Q: What does DFT-r2SCAN give for Cm₂Au₂In in P4/mbm, No. 127?
A: The mean atomic volume is 24.6 Å³ per atom.

Q: What does DFT-PBE give for NaFeCr2O8 in C2/m?
A: The formation energy from the elements is -1.72 eV/atom.

Task: estimate the r2SCAN+rVV10 result for Li₅PrZnSb₃ in R3m, No. 160.
Answer: ρ_calc 4.95 g/cc and DOS(EF) 0.186 per eV per atom

Task: estimate the DFT-r2SCAN result for KB₂H₇ in P2₁2₁2₁, No. 19.
Answer: mean atomic volume 10.6 Å³ per atom

Q: What does r2SCAN+rVV10 give for manganese thiophosphate in C2/m, No. 12?
A: The ρ_calc is 2.96 g/cc, the energy above the lowest-energy combination of other phases is -89 meV/atom and the atomization energy per atom is 3.92 eV/atom.

Task: estimate the DFT-PBEsol result for Tl₂SiTeO₆ in P3̄1c, No. 163 (compare: mixture).
Answer: V_PBEsol 16.60 Å³ per atom and PBEsol formation enthalpy ΔHf at 0 K -1.501 eV/atom

Q: What does DFT-r2SCAN give for LaNi2P2 in P4/nmm?
A: The formation energy from the elements is -1.06 eV/atom.

Q: What does r2SCAN with spin-orbit coupling in second variation give for Ba₃FeSbO₇ in I4mm, No. 107?
A: The orbital moment mL of the most magnetic atom calculated with r²SCAN is 0.018 Bohr magnetons.